Compound	Symmetry	System	Functional	Remark	Result
isolated Ga⁰–Zr⁰ atom pair	-	lowest state found, referenced to the free atoms	scalar-relativistic r2SCAN	not checked against measurements; r2SCAN's free Zr atom has a configuration that isn't the lowest in CCSD(T)	interaction energy ΔE_int at 1 Å 139.9 eV; interaction energy ΔE_int at 1.1 Å 91.22 eV; interaction energy ΔE_int at 1.2 Å 59.70 eV; interaction energy ΔE_int at 1.3 Å 39.15 eV; interaction energy ΔE_int at 1.4 Å 25.72 eV; interaction energy ΔE_int at 1.5 Å 16.89 eV
LiF	Fm-3m, cubic	(110) cleavage, cleaved with a step, in-plane cell dimensions 3.99 × 5.64 Å	r2SCAN+rVV10 on r2SCAN geometries	not checked against measurements	relaxed W_sep (two-surface total, lowest-energy r2SCAN geometry found) 1.694 J/m2
wurtzite CdS	-	substitutional O on the S site (O_S), best-case growth conditions for incorporation, μ_O = -1.98 eV and μ_S = -0.92 eV with the elemental standard states as zero	r2SCAN+rVV10 with HSE06 band edges	the defect may not keep this charge in a larger cell; not checked against measurements	formation energy (charge -1, Fermi level at VBM) 3.57 eV
SiHMe3 adsorbed on β-Si3N4(0001) with 6.0 OH and 6.0 NH per nm²	-	coverage 0.67 per nm², intact	RPBE-D3//r2SCAN+rVV10	not checked against measurements; the surface is metastable, as it has a lower form	ΔE_ads (negative means binding) -0.56 eV